DFT results

When the reaction SiH3CH3(g) → SiH3* + CH3* (dissociative adsorption) at two top atoms that surface each other across a trough (bare Si and bare Si) on otherwise H-covered Si(110) (1.25 nm² cell) is calculated with r²SCAN+rVV10, the zero-point correction to E_a from the adsorbed state is -0.01 eV, the change in the transition-state energy on including ZPE, versus separated reactants is 0.00 eV, the change in the pre-reaction adsorption energy on including ZPE is 0.01 eV and the difference in zero-point energy between the product and the separated reactants (product minus reactants) is 0.05 eV.

We ran r²SCAN+rVV10 on the etch step (*NH)(*O)2SiF + HF(g) + NH3(g) → (*NH)(*O)SiF2 + *OH + NH3(g) (HF breaking the Si-O back bond, with NH3 as the proton's relay; NH in place of one of the site's O neighbours) on α-cristobalite SiO2(101) with 4.9 single silanols per nm² (1.63 nm² cell) (remark: a lower adsorbed state, with the proton already passed, may exist; the saddle may be that of another motion) and found that its ZPE(TS) − ZPE(adsorbed reactant) is 0.01 eV.